Computed values

Task: estimate the DFT-PBE result for the magnesium metatitanate(001) surface in #12 (17.8 Å thick film).
Answer: E_surf 0.7 J/m²

Q: What does DFT-PBEsol give for a neutral In vacancy in ScInN2 in P3m1 (under -2% of biaxial strain in the (0001) plane, 36-atom cell)?
A: The mean radial displacement of the defect's first coordination shell (positive outward) is 0.164 Å and the maximum host-atom displacement is 0.177 Å.

Task: estimate the DFT-PBEsol result for NaSn5 in P-421m (remark: doubtful).
Answer: DOS within ~0.4 eV of E_F 0.265 states/eV per atom

Q: What does DFT-PBEsol give for a sheet of AlCl3?
A: The ionization energy is 7.9 eV.

Q: What does DFT-PBEsol give for the (001) surface plane of sodium antimonide (NaSb) in #14 (16.4 Å thick film)?
A: The nearest-neighbor distance averaged over all atoms is 3.031 Å, the film thickness (nucleus to nucleus) is 15.04 Å and the shortest nearest-neighbor distance is 2.861 Å.

As measured, Fe (Fm-3m) has a = 3.591 Å (γ, fcc, 295 K).
Q: What does DFT-PBEsol give for Fe in Fm-3m (remark: doubtful)?
A: The cell length a is 3.403 Å.

Task: estimate the MACE-MPA-0 (machine-learned potential) result for a neutral Ti vacancy (site 3 of 3) in beryllium hafnium titanium silicide (Be4HfTi3Si4) in #10 (24 atoms per supercell, pure elements as reference).
Answer: E_form 3.0 eV

Q: What does optB88-vdW give for the (11-20) surface plane of barium calcium fluoride (BaCaF4) in #166 (4.1 Å thick film)?
A: The ionization energy is 7.1 eV.

Task: estimate the DFT-PBE result for the (010) surface plane of titanium ruthenium oxide (TiRuO4) in #65 (10.0 Å thick film).
Answer: E_surf 0.6 J/m²

Task: estimate the r²SCAN+rVV10 result for an ultrathin sheet of Bi2Sb2SeTe5.
Answer: ionization energy 5.3 eV

Task: estimate the PW91 result for the dinickel germanide(11-20) surface in #194 (7.9 Å thick film).
Answer: DOS within ~0.2 eV of E_F 0.679 states/eV per atom

Q: What does optB88-vdW give for an As substitutional on S (site 1 of 2) in 4H-zinc(II) sulfide (1 out of 16) (remark: doubtful: the moment doesn't fit the electron count, so bands are partly filled on this k-mesh)?
A: The total spin magnetic moment of the cell is 0.562 μB and the max. atomic spin moment m_s is 0.144 μB.

Q: What does DFT-PBEsol give for a Bi substitutional on Se in chromium nickel selenide (CrNiSe2) in #164 (1 out of 18)?
A: The energy of substitution is 1.6 eV.

Task: estimate the DFT (LDA) result for the Fe2AlB2 MAB phase(100) surface (5.8 Å thick film) (remark: doubtful: it includes the strain energy of another functional's geometry).
Answer: E_surf 3.5 J/m²

Q: What does DFT-PBEsol give for an In substitutional on Pt in a sheet of platinum ditelluride (14.3% In substitution) (remark: doubtful)?
A: The total spin magnetic moment of the cell is 0.001 μB and the max. atomic spin moment m_s is 0.000 μB.

Q: What does DFT-PBE give for the (11-20) surface plane of cadmium zinc selenide (CdZnSe2) in #156 (8.4 Å thick film)?
A: The nearest-neighbor distance averaged over all atoms is 2.486 Å, the film thickness (nucleus to nucleus) is 6.964 Å and the shortest nearest-neighbor distance is 2.405 Å.